Q: What does r²SCAN-L give for Ir substituting for In in rock-salt InAs (Fm-3m) (1 in 16) (remark: doubtful: it includes the strain energy of another functional's geometry)?
A: The energy of substitution is -0.13 eV.

Q: What does DFT (PBEsol) give for a substitutional Cd impurity at the Mg site (CdMg) in ZnAg$_{3}$Sc$_{2}$Mg$_{2}$ (P$\bar{4}$m2) (12.5% Cd)?
A: The D(E) averaged from about 0.4 eV below to about 0.4 eV above E$_{F}$ is 0.570 states/eV per atom.

Task: estimate the MGGAC result for a substitutional Au impurity at the Si site (AuSi) in monoclinic Pt$_{3}$Si (1 in 8).
Answer: D(E) averaged from about 0.4 eV below to about 0.4 eV above E$_{F}$ 0.436 states/eV per atom

Task: estimate the r²SCAN+rVV10 result for a substitutional Si impurity at the As site (SiAs) in BiSr$_{5}$As$_{2}$ (Fmmm) (1 in 8).
Answer: D(E) averaged from about 0.4 eV below to about 0.4 eV above E$_{F}$ 0.298 states/eV per atom

Task: estimate the PET-MAD-S 1.6 (machine-learned potential) result for Mo$_{4}$Ta$_{2}$B$_{3}$C (Amm2).
Answer: enthalpy of formation -0.33 eV/atom

Q: What does BEEF-vdW give for Zr2CuAu3 (P4mm)?
A: The D(E) averaged from about 0.4 eV below to about 0.4 eV above E$_{F}$ is 0.538 states/eV per atom.

Task: estimate the vdW-DF2 result for the (001) facet of HfLi$_{2}$Na$_{2}$O$_{4}$ (C2/m) (6.1 Å film).
Answer: IP 4.51 eV

Task: estimate the SevenNet-l3i5 (machine-learned potential) result for Zn substituting for Cd in a sheet of CdBr2 (1 in 12).
Answer: energy of substitution 0.22 eV